First-principles data

| Formula | Symmetry | Functional | Refractive index at 589 nm (at 24° from a) | Refractive index at 589 nm (at 35° from b) | Refractive index at 589 nm (at 40° from c) |
|---|---|---|---|---|---|
| C14H11N3O2S | P-1 | r2SCAN+rVV10 shifted to the HSE06 gap | 1.66 | 2.00 | 2.16 |